[r2SCAN] Sn₂Ba₄F (I4/mmm, no. 139): hyperbolic window width = 0.00 eV, mean imaginary dielectric constant ε₂ due to interband transitions at wavelengths of 800 to 2500 nm = 6.6
[r2SCAN+SOC] YLiRb₂Cl₆ (Fm3̄m, no. 225): valence-band spin-orbit splitting Δ_SO = 0.065 eV, SOC-induced valence-band spin splitting = 0.00 meV, k-linear spin-splitting coefficient of the valence band = 0.00 eV Å, split-off gap in the conduction band = 0.052 eV, conduction-band spin splitting = 0.00 meV